crystal & symmetry & system & method & total spin moment per cell [μB] & largest on-site spin moment [μB] \\
\hline
Mg$_2$CdZn$_2$Se$_5$ & I$\bar{4}$m2 & neutral $\mathrm{Vac_{Mg}}$, 30-atom cell & r2SCAN & 1.981 & 0.274 \\
Ba$_2$Sc$_2$O$_5$ & Pbam & $\mathrm{Cs_{Ba}}$, 1 in 8 & TASK & 0.902 & 0.193 \\
Hf$_2$ZrTi$_5$N$_8$ & R3m & $\mathrm{Cr_{Ti}}$ (site 4 of 5), 20% Cr & HSEsol & 2.273 & 2.338 \\
Sr$_2$Bi$_2$O$_7$ & Imma & $\mathrm{Ti_{Bi}}$ (site 1 of 2), 1 in 8 & AM05 & 1 & 0.625 \\